compound & space group & case & theory & remark & E$_{form}$ [eV per atom] \\
\hline
HfSiTe$_4$ & Cmc2$_1$, orthorhombic & - & AM05 & doubtful: it includes the strain energy of another functional's geometry & -0.4 \\
Sb$_2$Se$_2$Te & R3m, rhombohedral & 2D slab, 1 layer & LDA & doubtful: it includes the strain energy of another functional's geometry & -0.2 \\
ordered ScTa$_{0.5}$Nb$_{0.5}$O$_4$ & P2, monoclinic & - & MACE-MPA-0 (machine-learned potential) & - & -3.3 \\
Ag$_3$LiH$_4$F$_8$ & R$\bar{3}$m, rhombohedral & - & vdW-DF2 & - & -1.7 \\